Calculated properties

Crystal	Space group	Theory	Remark	Result
K2Cu2(SO4)3	P212121	r2SCAN shifted to the HSE06 gap	-	refractive index at long wavelengths 1.60; electronic permittivity 2.56; refractive index at 589 nm 1.62; birefringence at long wavelengths 0.052; birefringence at 589 nm 0.060; Abbe number 37
chromium tantalum selenide CrTa3Se8	P-6m2	r2SCAN+rVV10	-	nearest neighbours (Cr–Se) 2.50 Å; nearest neighbours (Ta–Se) 2.59 Å
La3CS2	C2/c	DFT-r2SCAN	-	interband ε2 (3 eV) 4.0; interband ε2 (5 eV) 5.4
sodium yttrium plutonium selenide Na4Y3PuSe8	R-3m	r2SCAN+rVV10	-	computed band gap 0.97 eV
rubidium silver bromide RbAg2Br4	P42/mmc	r2SCAN+rVV10	-	computed band gap 0.00 eV
dysprosium zirconium oxide Dy4Zr3O12	P-1	DFT-r2SCAN	4f levels left out	energy above hull 0.0 meV/atom; density 7.38 g/cm³
Lu2NCl3	C2/m	r2SCAN+rVV10	-	distance to the next valence band 0.51 eV
Zr2CuAl8	P4/mmm	DFT-r2SCAN	-	elastic constant (C11) 186 GPa; elastic constant (C12) 43.8 GPa; elastic constant (C13) 85.8 GPa; elastic constant (C33) 158 GPa; elastic constant (C44) 66.6 GPa; elastic constant (C66) 75.7 GPa
intermetallic BaCuZn	P63/mmc	DFT-r2SCAN	-	states at the Fermi level per eV per atom of its element (Ba 5d) 1.03; states at the Fermi level per eV per atom of its element (Cu 3d) 0.062; states at the Fermi level per eV per atom of its element (Zn 3d) 0.005
intermetallic Au4In	P21/c	DFT-r2SCAN	-	mean interband ε2 from 800 to 2500 nm 44
intermetallic Ba2Cu5Zn5	Pmmm	DFT-r2SCAN	-	states at the Fermi level per eV per atom of its element (Ba 5d) 1.15; states at the Fermi level per eV per atom of its element (Cu 3d) 0.11; states at the Fermi level per eV per atom of its element (Zn 3d) 0.009
YSc2S3	Immm	DFT-r2SCAN	-	reflectance (450 nm) 27 %; reflectance (550 nm) 63 %; reflectance (633 nm) 78 %; reflectance (650 nm) 80 %